Formula & System & Functional & Remark & Shortest distance across the site, Si-Si (charge state +1) [Å] \\
\hline
regular silicon-silicon bond near the interface of SiO2 with (001) silicon (structural model 2) & 1.9 Å deep in the Si from interface 1, site with 2 O and 2 Si bonds & HSE06 & one site in one model & 2.73 \\